First-principles data

SrCdO2 (R-3m) | r²SCAN | electron effective mass m*: 0.29 m_0
pyrochlore Lu2V2O7 (Fd-3m), +2.4% uniaxial strain along [110] | r²SCAN (remark: without LO-TO splitting) | top zone-centre optical mode: 764 1/cm
Ba₃In₂As₂P₂ (C2, No. 5) | r2SCAN+D4 | theoretical VBM–CBM gap: 1.37 eV
SrNi₂Si₂N (I4/mmm, No. 139), under uniaxial strain of +2% in the [100] direction | r²SCAN | c-axis length: 11.76 angstrom | ρ: 5.226 g/cm³ | average nearest-neighbor distance: 2.073 angstrom | minimum first-shell coordination distance d_min of N: 1.726 angstrom | distance from N to its farthest first-shell neighbor: 1.726 angstrom | average strain perpendicular to the loading direction: -0.556 %
CsBeAs (P-6m2) | WC | electron effective mass m*: 0.33 m_0
Sr₃SSe₂ (Immm, No. 71) | DSH | theoretical minimum direct energy gap: 4.218 eV
LiBa₄CuC₂O₁₀ (I4̄2m, No. 121), under uniaxial strain of +1.5% in the [100] direction | HSE | theoretical VBM–CBM gap: 2.78 eV
BaRhZn₂ (R3m, No. 160) | SCAN (remark: doubtful: it includes the strain energy of another functional's geometry) | enthalpy of formation: -0.38 eV atom⁻¹
ordered Ga₀.₅Al₀.₅As₀.₅Sb₀.₅ (P3m1, No. 156) | GGA-PBEsol (remark: doubtful: the gap is so narrow that the bands may be inverted) | electron effective mass m*: 0.11 m_0
MgZn6Se7 (R3m) | PET-OMat-S (machine-learned potential) (remark: without LO-TO splitting) | top zone-centre optical mode: 314 1/cm
FeNiAs (P-62m) | GGA-PBEsol (remark: not the ground state) | C33: 248.6 GPa | C44: 82.72 GPa | maximum site-projected spin moment: 1.540 μB | Voigt-Reuss-Hill Poisson ratio ν_VRH: 0.347 | aggregate compressional wave velocity VP: 5.580 km/s | shear sound speed (polycrystalline): 2.699 km/s
BiScSeTe2 (R-3m) | r²SCAN | theoretical minimum direct energy gap: 1.050 eV
LaIr₂P₂ (I4/mmm, No. 139), at 6 GPa | GGA-PBEsol | volume per atom: 16.6 Å3/atom
ordered MgSn₂TeS₀.₅Se₁.₅ (Cm, No. 8) | MACE-MPA-0 (machine-learned potential) | enthalpy of formation: -0.59 eV atom⁻¹
rutile SnO2 (P42/mnm), +1.2% uniaxial strain along [100] | DSH | theoretical VBM–CBM gap: 4.07 eV; vs lab value: unstrained SnO2 (tetragonal, P42/mnm): band gap = 3.6 eV
BaSrCa₂Zn (P4/mmm, No. 123) | r²SCAN | basal-plane resistivity due to electron-phonon scattering at room temperature: 86.05 μΩ·cm | c-axis ρe-ph at room temperature: 86.10 μΩ·cm | electron-phonon coupling parameter: 0.474 | mean free path of electrons at room temperature: 3.199 nm